## NbCu$_3$ [Fm$\bar{3}$m]
LDA results
N(E) within ~0.2 eV of E$_F$: 0.374 states/eV per atom
⟨v$_F$⟩: 4.073 10⁵ m/s

## Cu$_2$Bi$_2$ZrO$_4$Se$_2$ [I4/mmm]
WC results
remark: doubtful: it includes the strain energy of another functional's geometry
E$_f$: -1.41 eV atom⁻¹